First-principles data

Calculations on one impact of a neutral 25 eV Kr atom on amorphous SiO2 with 1.4 free OH groups per nm² (incident along the normal, aimed at a point 0.1 Å from the highest Si atom, on a line that passes 1.28 Å from O at the top and 1.96 Å from H 0.1 Å above the top, slab at 0 K, depths below the host's highest atom, negative above it) with r2SCAN molecular dynamics (remark: one trajectory, not a mean; a learned potential made the glass) yield an instantaneous depth of the bombarding particle 1.3 fs into the trajectory of -3.21 Å, an instantaneous depth of the bombarding particle 10.3 fs into the trajectory of -2.52 Å, an instantaneous depth of the bombarding particle 19.3 fs into the trajectory of -1.85 Å, an instantaneous depth of the bombarding particle 28.3 fs into the trajectory of -1.22 Å, an instantaneous depth of the bombarding particle 40.3 fs into the trajectory of -0.58 Å and an instantaneous depth of the bombarding particle 80.8 fs into the trajectory of -0.30 Å.
With r2SCAN molecular dynamics, we obtain for one impact of a neutral 25 eV H atom on clean Si(100)-p(2×2) with buckled dimers (normal incidence, impact parameters 1.79 Å to top-layer Si and 0.84 Å to Si at depth 1.4 Å, slab at 0 K, depth measured from the topmost host atom, positive inward) (remark: the pseudopotentials make the closest collision's repulsion too low; one trajectory, not a mean) an instantaneous depth of the bombarding particle 0.1 fs into the trajectory of -2.51 Å, an instantaneous depth of the bombarding particle 1 fs into the trajectory of -1.88 Å, an instantaneous depth of the bombarding particle 1.9 fs into the trajectory of -1.25 Å, an instantaneous depth of the bombarding particle 2.8 fs into the trajectory of -0.62 Å, an instantaneous depth of the bombarding particle 3.7 fs into the trajectory of 0.01 Å and an instantaneous depth of the bombarding particle 4.6 fs into the trajectory of 0.64 Å.